Formula, Space group, Case, Functional, Remark, Result
single N dopant replacing a host atom 5.2 Å under the Rh(110) surface, -, N relaxes off the site, r2SCAN+rVV10 on rescaled rev-vdW-DF2 geometries, the same calculation in rev-vdW-DF2 missed its lab check on pure metals, "substitutional incorporation energy (N source: gaseous NH3 minus 3/2 H2, Rh sink: crystalline Rh) 3.54 eV"
C, Fd-3m, "Cd on C's site, charge +1, 3 unpaired electrons, no free-carrier scattering, 1e20 defects/cm³", r2SCAN + T-matrix and Boltzmann transport, this method missed its lab check on dopants that give free carriers; leaves out scattering by the defect's spin or reorientation, mean rate of pure mass-difference scattering of phonons by defects at 4 THz 5.3 ns⁻¹; mean rate of pure mass-difference scattering of phonons by defects at 6 THz 84 ns⁻¹; mean rate of pure mass-difference scattering of phonons by defects at 8 THz 930 ns⁻¹; mean rate of pure mass-difference scattering of phonons by defects at 12 THz 110 ns⁻¹; mean rate of pure mass-difference scattering of phonons by defects at 16 THz 61 ns⁻¹; mean rate of pure mass-difference scattering of phonons by defects at 24 THz 76 ns⁻¹
the aqueous cleavage of the Si-N bond of Si(NH2)2-NH in the ring Si(NH2)2NH(SiH2NH) (a cluster model of silicon nitride) by water (helped by H3PO4), -, "3 further explicit waters, etchant at 1 mol/L, associative path", r2SCAN-D4/SMD//B3LYP-D4, this method missed its lab check, ΔG of the product complex vs. separated reactants (25 °C) -163.2 kJ mol⁻¹
otherwise hydrogen-terminated InN(0001) 2×2 surface with nitrogen adatoms, -, "reaction NH2* + H* → NH3(g) (recombinative desorption) at an adatom and the nearest rest atom (N-H and In-NH2), 1.30 nm² cell", rev-vdW-DF2//r2SCAN+rVV10, r2SCAN+rVV10 missed its lab check on barriers; a structure isn't fully relaxed, "overall activation energy, largest rise from any state to a later one, with desorption included 2.42 eV"
GaN (gallium nitride), -, "point defect Na(Ga), net spin 1 μB at charge -1 and 0 μB at charge -2", HSE06 + one-dimensional multiphonon theory, "from an extrapolated curve; other routes probably dominate; such values missed their lab check badly, and real capture can be far faster", "hole-capture cross section of the -2 charge state at 300 K, direct multiphonon process 7.6e-16 cm²; hole-capture cross section of the -2 charge state at 150 K, direct multiphonon process 7.6e-16 cm²; hole-capture cross section of the -2 charge state at 450 K, direct multiphonon process 1.2e-15 cm²; direct multiphonon hole capture coefficient at 300 K for the defect in charge state -2 7.7e-09 cm³/s; activation energy of the hole capture cross section near 300 K for charge state -2 0.02 eV"
B19 AuCd, -, "averaged over orientations, single crystal with fully diffuse surfaces", PBEsol + a Boltzmann size-effect model, not checked against measurements; its bulk resistivity comes from a calculation that missed its lab check, "295 K resistivity of a square nanowire, 5 nm × 5 nm cross-section 23.6 μΩ cm; 295 K resistivity of a square nanowire, 10 nm × 10 nm cross-section 14.8 μΩ cm; 295 K resistivity of a square nanowire, 20 nm × 20 nm cross-section 10.3 μΩ cm; 295 K resistivity of a square nanowire, 50 nm × 50 nm cross-section 7.62 μΩ cm"
SnO2 (P42/mnm) with Mo on 4.17% of the Sn sites (1.1×10²¹ cm⁻³), -, "periodic array of neutral dopants, at the undoped r2SCAN lattice, no spin-orbit coupling", LAK on r2SCAN geometries, not checked against measurements, calculated mean energy of the lowest majority-spin Mo d level in the gap (above the valence band edge) 1.28 eV; calculated bottom of the lowest majority-spin Mo d level in the gap (above the valence band edge) 1.28 eV; calculated top of the lowest majority-spin Mo d level in the gap (above the valence band edge) 1.29 eV; filling of the lowest majority-spin Mo d level in the gap 100 %; share on Mo of the lowest majority-spin Mo d level in the gap 76 %
an isolated pair of neutral Ti and Tl atoms, -, "lowest electronic state found, the interaction energy over the bare nuclei's repulsion", scalar-relativistic r2SCAN, "not checked against measurements; r2SCAN's free Ti atom has a configuration that isn't the lowest in CCSD(T); lacks spin-orbit coupling, which matters here", screening function Φ(R = 1.6 Å) 0.00105; screening function Φ(R = 1.8 Å) 0.000511; screening function Φ(R = 2 Å) 0.000190; screening function Φ(R = 2.2 Å) 9.19e-06; screening function Φ(R = 2.4 Å) -8.41e-05